Calculated properties

evGW0 from r2SCAN run on BaY2F8 [C2/m] finished: lowest direct quasiparticle bandgap at the evGW₀ level = 12.18 eV
evGW0 from r2SCAN run on AlSiP [P3m1] finished: lowest direct quasiparticle bandgap at the evGW₀ level = 2.94 eV